Within PBEsol, Ca2F8Sn (No. 12) (+1.5% [010]/[001] shear strain) is found to have a lowest optical phonon frequency at Γ (imaginary shown as negative) of 102.0 cm^-1, a relative permittivity ε_r (electronic contribution, averaged over directions) of 2.299 and a long-wavelength index of refraction (isotropic average) of 1.516.